Simulation summary

Q: What does WC give for NiGe (I41/amd)?
A: The near-Fermi-level density of states (DOS, window half-width ≈ 0.2 eV) is 0.714 states/eV per atom and the average vF is 3.735 10⁵ m/s.

Q: What does AM05 give for HfPdCuSi2 (I-4m2)?
A: The near-Fermi-level density of states (DOS, window half-width ≈ 0.2 eV) is 0.266 states/eV per atom.

Q: What does DFT (PBEsol) give for Ta2WTi3 (Amm2) (at the lattice parameters of Ta2WMo3)?
A: The near-Fermi-level density of states (DOS, window half-width ≈ 0.2 eV) is 1.418 states/eV per atom, the Drude plasma energy ħω_p averaged over directions is 5.345 eV and the direction-averaged resistivity scaling figure of merit (ρ0λ) is 6.725 10⁻¹⁶ Ω m².

Q: What does DFT (r2SCAN) give for Ti2InN (P63/mmc)?
A: The near-Fermi-level density of states (DOS, window half-width ≈ 0.2 eV) is 0.540 states/eV per atom.